Simulation summary

monoclinic PdAuAg4(100) surface in C2/m, 4.3 Å film / r2SCAN meta-GGA (remark: doubtful) / work function 4.2 eV
Hf3RhCo2Al3, (10-10) thin film, about 12 Å thick (on the ordered crystal's own axes) / DFT (PBEsol) / work function 4.1 eV
orthorhombic Pd6CuAl2(100) surface in Fmmm, 4.0 Å film / HSE12s / work function 5.0 eV
CrTaC2 in P4/mmm, (110) surface, 10.8 Å film / DFT-LDA / work function 4.4 eV
Lu2BiO2, (101) thin film, about 7 Å thick (on the ordered crystal's own axes) / N12 (remark: doubtful) / work function 2.5 eV
RhCo in I41/amd, (100) surface, 7.2 Å film / r2SCAN meta-GGA (remark: doubtful) / work function 4.5 eV
orthorhombic AgSn5(010) surface in Cmmm, 7.3 Å film / DFT (PBEsol) / work function 4.0 eV
rhombohedral Pt3Cu(11-20) surface in R-3m, 6.8 Å film / r2SCAN meta-GGA / work function 4.8 eV
monoclinic Au4AgSn(010) surface in C2/m, 13.2 Å film / r2SCAN meta-GGA / work function 4.8 eV
tetragonal MgY4In3(100) surface in I4/mmm, 5.2 Å film / N12 / work function 3.3 eV
triclinic Ag8Cu(001) surface in P-1, 12.2 Å film / r2SCAN meta-GGA / work function 4.1 eV
orthorhombic CrAs2 (chromium diarsenide) in Cmc21, (010) surface, 11.3 Å film / DFT-LDA / work function 5.0 eV